compound	space group	system	method	remark	result
SiH₃CH₂CHCH₂(ads) → SiH₂CH₂CHCH₂(ads) + H(ads) on Ni-terminated δ-Ni₂Si(100) (axes b < a < c)	-	-	optB88-vdW//rev-vdW-DF2	not checked against measurements	ΔE of reaction with adsorbates at infinite separation -0.13 eV
wurtzite AlN with Ca on 12.5% of the cation sites and Zr on 12.5% of the cation sites	-	stress-free, one quasi-random Al36Ca6Zr6N48 cell	r2SCAN+rVV10	not checked against measurements	unit-cell parameter a 3.263 Å; lattice parameter c 5.077 Å
cubic Rh	#225	60° dislocation with Burgers vector 1/2⟨110⟩, dislocation with b = 1/2⟨110⟩ lying along ⟨110⟩ in the (111) slip plane, periodic dipole model, 24 Å between cores	r2SCAN on PBEsol geometries	not checked against measurements	dislocation energy per unit length, including core and elastic contributions 1.449 eV/Å
AlMe3 adsorbed on AlN(0001), with NH2 on three in four of the top Al atoms and NH3 on the rest	-	molecular adsorption, coverage 1.00 nm⁻²	r2SCAN+rVV10	the slab has an unscreened polarization field	q_ads (Bader, net) 0.00 e; adsorption-induced change in vacuum level, ΔE_vac 1.14 eV
cyclo[CCHCHCHCH]* → CHCHCHCHC* on Mo(321)	-	-	r2SCAN+rVV10//rev-vdW-DF2	the same calculation in rev-vdW-DF2 missed its lab check; the barrier may be far too high, as the path may not begin at the reactant's lowest pose	energy barrier for the surface reaction from the adsorbed initial state 1.11 eV
organosilicate glass (SiCOH) with CH2 as a quarter of its bridges (modelled as Si32C16O48H32)	-	reaction Si-O + HF → Si-F + H-O of one molecule with one Si-O bond, at one 1.63 Å bond picked as typical, with the attacked Si bonded to 4 O, and the leaving O to 2 Si at an angle of 144° to the bond	transition-state theory on r2SCAN+rVV10	not checked against measurements; the glass is a bond-switching model; the highest of 2 saddles; rough, as the saddle's unstable mode wasn't resolved; no tunnelling or back reaction	log10(A/s⁻¹) at 25 °C (ZPE term included in A) 11.1; log₁₀ k (k in s⁻¹, from the reactant complex, 400 °C) -0.2; log10 per-bond rate (s⁻¹, equilibrated with 1 bar of gas, 400 °C) -3.2; log10(A/s⁻¹) at 400 °C (ZPE term included in A) 11.3; log₁₀ k (k in s⁻¹, from the reactant complex, 900 °C) 4.7; log10 per-bond rate (s⁻¹, equilibrated with 1 bar of gas, 900 °C) 0.4
OH-terminated m-ZrO₂(1̄11) (4.5 bridging OH nm⁻²)	-	C atom (bonded to 3 H and Si; one of 2 alike) of intact adsorbed SiMe2(NMe2)2, at a coverage of 0.75/nm²	r2SCAN ΔSCF on r2SCAN+rVV10 geometries	not checked against measurements; a bond of the surface opens	C 1s XPS chemical shift vs. C bonded to 3 H and one Si in gas-phase BDMADMS -0.01 eV; C 1s XPS binding energy shift due to initial-state effects, relative to C attached to 3 H and Si in bis(dimethylamino)dimethylsilane (BDMADMS) vapor 0.91 eV; final-state term of the C 1s CLS vs C bonded to 3 H and Si in SiMe2(NMe2)2(g) -0.92 eV
Cl atom elimination from GeFCl upon gas-phase electron capture to leave the GeF⁻ anion	-	-	PBE0-D3(BJ)//ωB97X-D3(BJ)	not checked against measurements	thermodynamic energy threshold E_thr at 0 K 3.18 eV
the gas-phase dissociative electron attachment e⁻ + InCl2(OSiH3) → InCl2⁻ + SiH3O	-	-	ωB97M-V//ωB97X-D3(BJ)	not checked against measurements	thermodynamic energy threshold E_thr at 0 K 0.34 eV
aqueous-phase Si-H cleavage reaction between HF and the Si(GeH₃)₂(OH)-H cluster representing SiGe	-	3 added explicit waters, c(etchant) = 1 mol/L, along the associative path	ωB97M-V/SMD//B3LYP-D4	this method missed its lab check	Gibbs energy of activation at 25 °C taken as the largest increase from the reactants or any preceding minimum 69.7 kJ/mol; log10 of the per-bond transition state theory rate in s⁻¹ at 25 °C in 1 M etchant 0.6; log_10 of the per-bond second-order Eyring rate constant (M⁻¹ s⁻¹) at 25 °C in the dilute limit 0.6
second transition state in the aqueous cleavage of the Si-N bond of SiF-NH at a corner of the cage Si4(NH)6, whose other corners bear H (a cluster model of silicon nitride) by F⁻	-	3 further explicit waters, etchant at 1 mol/L, associative path; at this point: H transfer	ωB97M-V/SMD//B3LYP-D4	-	Wiberg bond order (WBO) of the silicon–nitrogen bond to the leaving group 0.48; IAO net charge q(Si) of the central atom 1.83 e; IAO partial charge of the leaving nitrogen atom -1.04 e
free-standing (1̄11) slab of monoclinic (P21/c) Hf₀.₅Zr₀.₅O₂ with 5 cation layers	-	alternating planes of hafnium and zirconium, uptake of 3 NH₃ per 44 Å² cell on each face	r2SCAN+rVV10	not checked against measurements; sensitive to the arrangement of H	average bond length of NH₂ bonded to 2 cations on the surface with the lower vacuum level 2.27 Å; average Bader charge of NH₂ bonded to 2 cations on the surface with the lower vacuum level -0.64 e; ⟨d(NH₃–cation)⟩ for NH₃ bound to 1 cation (lower-vacuum-level surface) 2.45 Å; ⟨q_Bader⟩ for NH₃ coordinated by 1 cation on the lower-E_vac surface 0.03 e; ⟨dM–O⟩ for μ_3-O at the lower-E_vac surface 2.12 Å; mean Bader (AIM) charge per O atom bonded to 3 cations at the face whose vacuum level lies lower -1.32 e
a-InGaZnO₄	-	Zn atom (neighbours O at 1.88, 1.91, 1.98 and 2.06 Å; nearest metal In at 2.92 Å; 2.21 Å from the defect) at interstitial H (charge +1; as a hydroxyl; nearest metals Zn at 2.2 Å, In at 2.5 Å, In at 2.6 Å, Ga at 2.6 Å and In at 2.7 Å)	r2SCAN meta-GGA	such values missed their lab check; a learned potential made the glass	nuclear quadrupole coupling constant C_Q of ⁶⁷Zn -26.3 MHz; ηQ 0.65
amorphous TiO₂ with 4.1 OH/nm²	-	reaction MoCl5 → MoCl4* + Cl* at a full inhibitor layer of bis(dimethylamino)dimethylsilane (bound by SiMe2(NMe2)2 + H* → SiC4H12N* + C2H7N; 2.0 per nm²), simulation cell cross-section 1.46 nm²	r2SCAN+rVV10	one patch of a glass that a learned potential made	transition-state Bader charge of the reacting Ti atom 2.27 e; transition-state Bader charge of the reacting O atom -1.24 e; transition-state Bader charge of the reacting Mo atom 2.11 e; transition-state Bader charge of the reacting Cl atom -0.56 e
tetragonal NiCaN	#131	r2SCAN lattice parameters and atomic positions	LAK + Boltzmann transport with a constant relaxation time	the same calculation in r2SCAN missed its lab check on Hall coefficients for a constant mean free path; a component's sign depends on the scattering that is assumed; so anisotropic that a polycrystal's value can lie far from the mean; numerically unsure, as it hardly conducts in one direction	normal Hall coefficient at 295 K (low field along a, negative for n-type conduction) 3.44 ×10⁻¹⁰ m³/C; low-field ordinary Hall coefficient RH at 295 K for B ∥ c 0.126 ×10⁻¹⁰ m³/C; direction-averaged initial slope dρ_H/dB of the ordinary Hall resistivity at 295 K (negative if electron-like) 2.33 ×10⁻¹⁰ m³/C
Si-N hydrolysis in SiF₃-N(SiH₃)₂ (SiN cluster model, aqueous, F⁻-assisted)	-	3 added explicit waters, c(etchant) = 1 mol/L, along the associative path	LC-ωPBE-D3(BJ)/SMD//B3LYP-D4	this method missed its lab check; no saddle was found, so a constrained structure stands in for it; in ωB97M-V/SMD it lies below a neighboring minimum, so is no barrier from that side	free energy of the Si–F bond-forming transition state TS1 relative to the isolated reactants at 25 °C 28.6 kJ/mol
NH₃ on GaN(101̄0) with OH on all top Ga sites and H on all top N sites, one per site	-	molecular adsorption, coverage 1.01 nm⁻²	r2SCAN+rVV10	-	q_ads (Bader, net) 0.03 e; adsorption-induced change in vacuum level, ΔE_vac -0.30 eV
metathesis reaction Nb(CH₃O)₅ + BH₃ → NbH(CH₃O)₄ + BH₂OCH₃ in the gas phase	-	-	ωB97M-V//ωB97X-D3(BJ)	not checked against measurements	ΔHr(T = 298 K) -40.4 kJ/mol; reaction Gibbs energy ΔrG at 100 °C and 1 bar -48.0 kJ/mol; reaction Gibbs energy ΔrG at 200 °C and 1 bar -49.8 kJ/mol; reaction Gibbs energy ΔrG at 300 °C and 1 bar -51.4 kJ/mol; reaction Gibbs energy ΔrG at 400 °C and 1 bar -53.0 kJ/mol
wurtzite GaN with 8.33% Mg and 8.33% Hf on the cation sublattice	-	(0001)-oriented film at +2% biaxial strain, single Ga₄₀Mg₄Hf₄N₄₈ special quasirandom structure, monodomain	r2SCAN+rVV10	not checked against measurements	piezoelectric modulus e33 1.59 C/m²; piezoelectric modulus e31 -0.33 C/m²; piezoelectric modulus e15 -0.19 C/m²; piezoelectric modulus e31,f of a laterally clamped film -0.88 C/m²
amorphous phase of In-Ga-Zn-O with 3:2:1 cation stoichiometry	-	In atom (bonded to 5 O and 1 H; to 5 O without the defect; 1.92 Å from the defect) at interstitial H (charge -1; as H on metal; nearest metals In at 1.9 Å, In at 1.9 Å, Zn at 2.7 Å, In at 3.2 Å and In at 3.3 Å)	r2SCAN meta-GGA	such values missed their lab check, which had only other elements; a learned potential made the glass; usually not the lowest form at this charge	¹¹⁵In NQCC (C_Q) 191 MHz; ηQ 0.53
beta-Si₃N₄	-	iron interstitial defect (Feᵢ), charge 0, spin 1, about S6 symmetry, nucleus: Si with 4 N at 1.73 to 1.74 Å, 4.53 Å from the atom with the most spin, mean of 6 alike	HSE06 hybrid DFT	-	net spin within the atom's Voronoi cell -0.002 electrons; spin-up minus spin-down p occupation in the atom's PAW sphere -0.001 electrons
cubic Cu	#225	free-standing (111) nanofilm (thickness 3.1 nm), thickness of 15 atomic planes	r2SCAN meta-GGA	-	g(EF), electronic density of states per atom at the Fermi level 0.291 states/(eV atom)
aqueous Si-C hydrolysis of low-k OSG (cluster model Si(OSiH₃)₃-CH₃)	-	3 additional explicit water molecules, pure water, associative mechanism	DLPNO-CCSD(T)/CBS//B3LYP-D4 plus ωB97M-V/SMD solvation	this method missed its lab check; a structure keeps a stray imaginary mode	free energy of the adduct intermediate relative to the isolated reactants at 25 °C 114.7 kJ/mol
GaAs	-	phosphorus atom occupying a gallium lattice site (PGa), total magnetic moment 1 μB for q = +1 and 0 μB for q = 0, metastable configuration at q = 0	r2SCAN meta-GGA	the same atoms are lower as another defect	configuration coordinate displacement ΔQ for the +1/0 transition 1.84 amu^½ Å; largest shift in atomic position between the relaxed +1 and 0 charge states 0.08 Å
dissociative electron capture by Sb(SH) to form Sb + SH⁻ in the gas phase	-	-	B2GP-PLYP-D3(BJ)//ωB97X-D3(BJ)	not checked against measurements	thermodynamic energy threshold E_thr at 0 K 0.16 eV
Fe(OH)⁺ formation via neutral loss of OH from Fe(OH)₂⁺ in the gas phase	-	-	ωB97M-V//ωB97X-D3(BJ)	not checked against measurements	dissociation energy D_0 2.93 eV
gas-phase electron–InHI collision process yielding the InH⁺ fragment ion, a neutral I atom and 2 free electrons	-	-	PBE0-D3(BJ)//ωB97X-D3(BJ)	not checked against measurements	thermodynamic energy threshold E_thr at 0 K 9.66 eV
gas-phase reaction Ti(NMe2)(OMe)3 → Ti(NMe2)(OMe)2 + OMe	-	-	CCSD(T)//PBE0-D3(BJ)	not checked against measurements	bond dissociation enthalpy at 298 K 408.2 kJ/mol
a-HfO₂-coated MoS₂ monolayer	-	Hf atom (bonded to 6 O at 1.98 to 2.28 Å; 2.7 Å from the defect's centre; 2.3 Å into the amorphous HfO2 from the interface) at interstitial H (charge +1; 0.2 Å into the amorphous HfO2 from the interface) in a stack	PBEsol ΔSCF on HSE06+D3(BJ) geometries	atoms' shifts narrowly missed their lab check; one small model of the interface; the frozen core made Hf's shifts 21% too large in test molecules	Hf 4f BE shift (reference: mean peak position inside the amorphous HfO₂, defect absent) 0.36 eV; Hf 4f initial-state shift with respect to the average binding energy in the interior of the amorphous HfO₂ without the defect 0.36 eV; Hf 4f final-state shift, referenced to the mean peak position in the interior of the pristine amorphous HfO₂ 0.00 eV
cubic ScAl₃	#221	iodine interstitial defect (Iᵢ), I pushes one Al aside and takes its lattice position, I2 atmosphere at 1 bar, barring compound formation	RPBE on rescaled r2SCAN geometries	not checked against measurements; the small cell strains the interstitial, raising its energy	log₁₀ solubility of I (I/host atomic ratio) at 100 °C -77.8; log₁₀ solubility of I (I/host atomic ratio) at 400 °C -45.0; log₁₀ solubility of I (I/host atomic ratio) at 800 °C -29.8
bare (111)-oriented iridium surface	-	C atom (bonded to 2 H, C and Al, and to Ir of the surface) of intact adsorbed AlEt3, at a coverage of 0.98/nm²	PBEsol ΔSCF on r2SCAN+rVV10 geometries	its lab check passed, but had no case like this; partly dissociated, with a bond stretched by over 18%	C 1s binding energy (referenced to the Fermi level, calibrated to one measured line) 284.09 eV
a-In-Zn-O (In:Zn = 5:1) containing an H_i defect	-	charge state q = -1, H with one Zn neighbor at 1.70 Å, In neighbors at 1.90 and 2.26 Å and the closest O 2.35 Å away	r2SCAN meta-GGA	a learned potential made the glass; this method's wavenumbers just missed their lab check	frequency of the highest harmonic H mode 1428 cm⁻¹; Bader charge of H -0.45 e